According to DD-PBE0 on HSE06 geometries, the B(Si)-Cu(i) complex in alpha-quartz silicon dioxide (P3_221, trigonal) (charge -1, spin 1/2, about C2 symmetry, nucleus: Cu with 2 O at 2.07 Å and 1 Si at 2.34 Å, part of the defect and with the most spin) (remark: not checked against measurements; this charge is never the stable one) has a nuclear quadrupole coupling constant e²qQ/h of ⁶³Cu of -34.7 MHz.